First-principles data

When the reaction H2* + Cl* → HCl* + H* on Ru/Si-terminated CsCl-type RuSi(110) is calculated with RPBE//rev-vdW-DF2, the activation barrier with respect to the separately adsorbed reactants is 0.72 eV.
We ran rev-vdW-DF2 on the reaction Ti(CH3CH(CH3)O)4(NH2)* + H* → Ti(CH3CH(CH3)O)3(NH2)* + CH3CH(CH3)OH* on N/Ti-terminated TiN(100) (remark: this method missed its lab check; the saddle is only one stage's, and another may be higher; the barrier may be too low, as DFT didn't follow the whole path; DFT didn't follow the whole path) and found that its activation barrier with respect to the separately adsorbed reactants is 1.41 eV.
When the step MoOCl₄* + Si* → MoOCl₃* + SiCl* on Mo₃Si(110) with Si termination is calculated with r2SCAN+rVV10//rev-vdW-DF2 (remark: the same calculation in rev-vdW-DF2 missed its lab check), the activation barrier with respect to the separately adsorbed reactants is 0.73 eV.
When Ru(acac)3* + O* → Ru(CH₃C(O)CHC(CH₂)O)(acac)2* + OH* on Ru(10-15) (acac: acetylacetonate) is calculated with rev-vdW-DF2 (remark: this method missed its lab check), the activation barrier with respect to the separately adsorbed reactants is 1.20 eV.
When the reaction N(CH3)2* + H2O* → HN(CH3)2* + OH* on Mo(321) is calculated with rev-vdW-DF2 (remark: this method missed its lab check), the activation barrier with respect to the separately adsorbed reactants is 0.59 eV.
We ran optB88-vdW//rev-vdW-DF2 on the surface reaction Al(CH₃)₃* + Ti(CH₃)Cl₃* → Al(CH₃)₃Cl* + Ti(CH₃)Cl₂* on the Al-terminated γ-TiAl(110) surface (remark: the same calculation in rev-vdW-DF2 missed its lab check; close to its periodic image, so may depend on the cell's size; only an estimate, as no saddle converged; further bonds break past the saddle) and found that its activation barrier with respect to the separately adsorbed reactants is 1.27 eV.
We ran optB88-vdW//rev-vdW-DF2 on the reaction SiCH3* + H* → CH4* + Si* on Si-terminated MnP-type RhSi(011) (axes b < a < c) (remark: the same calculation in rev-vdW-DF2 missed its lab check) and found that its activation barrier with respect to the separately adsorbed reactants is 1.82 eV.
When the step in which adsorbed CH₃C(O)CH₂O and adsorbed O react to give adsorbed CH₂C(O)CH₂O and adsorbed OH on Cu(111) is calculated with optB88-vdW//rev-vdW-DF2 (remark: the same calculation in rev-vdW-DF2 missed its lab check), the activation barrier with respect to the separately adsorbed reactants is 0.35 eV.
We ran optB88-vdW//rev-vdW-DF2 on the step in which surface-bound Al(CH₃CH(CH₂)CH₃)2 and CoCl₂ react to leave Al(CH₃CH(CH₂)CH₃)2Cl and CoCl bound to the (110) face of CoAl terminated by aluminum and cobalt (remark: the same calculation in rev-vdW-DF2 missed its lab check; the program warned about an electronic state; the barrier may be too low, as DFT didn't follow the whole path) and found that its activation barrier with respect to the separately adsorbed reactants is 0.36 eV.
When the step in which adsorbed C₂H₅ and adsorbed O react to give adsorbed CH₃CH and adsorbed OH on Ni(111) is calculated with rev-vdW-DF2 (remark: this method missed its lab check), the activation barrier with respect to the separately adsorbed reactants is 1.18 eV.
We ran r2SCAN+rVV10//rev-vdW-DF2 on the reaction H2O* + Cl* → HCl* + OH* on Mo/N-terminated β-Mo2N(001) (remark: the same calculation in rev-vdW-DF2 missed its lab check; a lower minimum lies just before the saddle; the top lies below the separated reactants or products) and found that its activation barrier with respect to the separately adsorbed reactants is 1.40 eV.
When the reaction TiF* + H* → Ti* + HF* on Si-terminated C49-TiSi2(021) (axes a < c < b) is calculated with RPBE//rev-vdW-DF2 (remark: only an estimate, as no saddle converged), the activation barrier with respect to the separately adsorbed reactants is 2.89 eV.
When the step in which adsorbed HCOOH and adsorbed F react to give adsorbed HCOO and adsorbed HF on Ir(211) is calculated with r2SCAN+rVV10//rev-vdW-DF2 (remark: the same calculation in rev-vdW-DF2 missed its lab check; a lower minimum lies just before the saddle; the saddle is mainly another motion than the bond's breaking), the activation barrier with respect to the separately adsorbed reactants is 0.02 eV.
When the step in which adsorbed C₂H₄ and adsorbed O react to give adsorbed CH₂CH and adsorbed OH on Rh(111) is calculated with rev-vdW-DF2 (remark: this method missed its lab check), the activation barrier with respect to the separately adsorbed reactants is 1.38 eV.
When the elementary step Al(CH₃)₂* + RhF₆* → Al(CH₃)₂F* + RhF₅* on Al/Rh-terminated RhAl(110) is calculated with optB88-vdW//rev-vdW-DF2 (remark: the same calculation in rev-vdW-DF2 missed its lab check; only an estimate, as no saddle converged; the top lies below the separated reactants or products), the activation barrier with respect to the separately adsorbed reactants is -1.71 eV.
We ran r2SCAN+rVV10//rev-vdW-DF2 on the reaction Al(CH3)3I* + Cu* → Al(CH3)2I* + Cu(CH3)* on Al-terminated θ-CuAl2(001) (remark: the same calculation in rev-vdW-DF2 missed its lab check; the surface itself rearranges; only an estimate, as no saddle converged) and found that its activation barrier with respect to the separately adsorbed reactants is 0.98 eV.
When MoF₅* + SiCl₃* → MoF₄* + SiCl₃F* on tetragonal MoSi₂(112) (Si termination) is calculated with r2SCAN+rVV10//rev-vdW-DF2 (remark: the same calculation in rev-vdW-DF2 missed its lab check; a lower path, on which other bonds change too, may exist; further bonds break past the saddle), the activation barrier with respect to the separately adsorbed reactants is 1.35 eV.
When the ε-TaN(10-11) surface reaction Ta(CH₃O)₂(NH)(ad) + H(ad) → Ta(CH₃O)(NH)(ad) + CH₃OH(ad) (N termination) is calculated with rev-vdW-DF2 (remark: this method missed its lab check; the saddle is only one stage's, and another may be higher; DFT didn't follow the whole path), the activation barrier with respect to the separately adsorbed reactants is 2.93 eV.
We ran r2SCAN+rVV10//rev-vdW-DF2 on the surface reaction WO₂Cl₂(ads) + BH₂(ads) → WO₂Cl(ads) + BH₂Cl(ads) on W(110) (remark: the same calculation in rev-vdW-DF2 missed its lab check; a pose with a barely broken bond is lower; an earlier saddle may be higher) and found that its activation barrier with respect to the separately adsorbed reactants is 0.73 eV.
When the conversion of adsorbed Al(CH₃)₃F and adsorbed TiF₃ into adsorbed Al(CH₃)₂F and adsorbed Ti(CH₃)F₃ on Al-terminated Al₃Ti(110) is calculated with optB88-vdW//rev-vdW-DF2 (remark: the same calculation in rev-vdW-DF2 missed its lab check), the activation barrier with respect to the separately adsorbed reactants is 0.16 eV.
We ran rev-vdW-DF2 on Si₃H₈* + Br* → SiH₃SiH₂SiH₂* + HBr* on Si-terminated TaSi₂(10-12) (remark: this method missed its lab check) and found that its activation barrier with respect to the separately adsorbed reactants is 1.53 eV.
We ran optB88-vdW//rev-vdW-DF2 on the reaction Ir(Me-amd)(CO)2* + H* → Ir(CO)2* + HMe-amd* on Si-terminated IrSi(011) (axes b < a < c) (HMe-amd: N,N'-dimethylacetamidine, Me-amd: N,N'-dimethylacetamidinate) (remark: the same calculation in rev-vdW-DF2 missed its lab check) and found that its activation barrier with respect to the separately adsorbed reactants is 0.50 eV.
When the reaction Al(CH3CH(CH2)CH3)3Cl* + NiCl* → Al(CH3CH(CH2)CH3)2Cl* + Ni(CH3CH(CH2)CH3)Cl* on Al/Ni-terminated NiAl(110) is calculated with r2SCAN+rVV10//rev-vdW-DF2 (remark: the same calculation in rev-vdW-DF2 missed its lab check; only an estimate, as no saddle converged), the activation barrier with respect to the separately adsorbed reactants is 0.22 eV.
We ran RPBE//rev-vdW-DF2 on the reaction Ir(EtCp)* + H* → Ir* + EtCpH* on Al/Ir-terminated IrAl(110) (EtCpH: 1-ethylcyclopentadiene) (remark: a much lower path may exist; DFT didn't follow the whole path) and found that its activation barrier with respect to the separately adsorbed reactants is 2.49 eV.
When MoO(OH)* + H* → MoO* + H₂O* on Si-terminated Mo₅Si₃(110) is calculated with optB88-vdW//rev-vdW-DF2 (remark: the same calculation in rev-vdW-DF2 missed its lab check; the saddle is only one stage's, and another may be higher; a lower path, on which other bonds change too, may exist; DFT didn't follow the whole path), the activation barrier with respect to the separately adsorbed reactants is 1.88 eV.
We ran rev-vdW-DF2 on the conversion of adsorbed AlH(CH₃)₂ and adsorbed TaBr₅ into adsorbed AlH(CH₃)₂Br and adsorbed TaBr₄ on Al-terminated Al₃Ta(110) (remark: this method missed its lab check; further bonds break past the saddle) and found that its activation barrier with respect to the separately adsorbed reactants is 0.24 eV.
When the step in which adsorbed CH₃CH₂CO and adsorbed O react to give adsorbed CH₃CHCO and adsorbed OH on Co(0001) is calculated with RPBE//rev-vdW-DF2, the activation barrier with respect to the separately adsorbed reactants is 1.32 eV.
We ran r2SCAN+rVV10//rev-vdW-DF2 on the elementary step Al(CH₃)₂Cl* + ScCl₃* → Al(CH₃)₂Cl₂* + ScCl₂* on Al/Sc-terminated Al₃Sc(111) (remark: the same calculation in rev-vdW-DF2 missed its lab check; only an estimate, as no saddle converged) and found that its activation barrier with respect to the separately adsorbed reactants is 1.20 eV.